DFT results

Task: estimate the r²SCAN-D4/SMD//B3LYP-D4 result for the aqueous cleavage of the Si-Br bond of Si(SiH3)3-Br (a cluster model of silicon after a halogen's etch) by water (4 further explicit waters, in pure water, associative path) (remark: this method missed its lab check; rough, as its top isn't a saddle).
Answer: Gibbs free energy barrier at 25 °C (largest rise from the reactants or any preceding minimum) 37.9 kJ mol⁻¹ and lg(k/s⁻¹) per bond from Eyring theory in pure H2O at 25 °C 6.2

Task: estimate the rev-vdW-DF2 result for the reaction Ru(CH2CHCH2)2(cod)* → Ru(CH2CHCH2)(CH2CCH2)(cod)* + H* on Ru(0001) precovered with 1.9 CH2CHCH2 per nm² (1.59 nm² cell, cod: 1,5-cyclooctadiene) (remark: this method missed its lab check on clean surfaces' barriers).
Answer: energy barrier for the surface reaction from the adsorbed initial state 0.74 eV

Task: estimate the r²SCAN+rVV10//rev-vdW-DF2 result for the reaction cyclo[C(CH2CH3)CH2CH2CH2CH]* → cyclo[C(CH2CH3)CH2CH2CHCH]* + H* on Ir(100) (remark: the same calculation in rev-vdW-DF2 missed its lab check).
Answer: energy barrier for the surface reaction from the adsorbed initial state 0.33 eV and ETS − E(gas-phase reactant) -1.83 eV

Task: estimate the DD-r²SCAN result for the F-Sn pair (F_O–Sn_Si) in α-quartz SiO₂ (μ_tot(q = 0) = 1 μB, μ_tot(q = -1) = 0 μB, q = 0 in a metastable atomic configuration) (remark: it has rearranged away from the named sites; one vibration describes it poorly; such barriers missed their lab check, and real ones can be far lower).
Answer: Eb,n (classical, CC diagram, q = 0 before capture) 2.02 eV and Marcus-theory energy barrier to electron capture, initial charge 0 1.43 eV